| formula | space group | system | functional | remark | result |
|---|---|---|---|---|---|
| orthorhombic PtSi | Pnma | neutral H interstitial, 32-atom cell, Si-rich | DFT-PBEsol | doubtful: it includes the strain energy of another functional's geometry | defect formation energy 1.34 eV |
| CaLiAs | P-62m | (10-10) surface, 12.4 Å film | PET-OMat-S (machine-learned potential) | - | surface energy γ 0.87 J/m2 |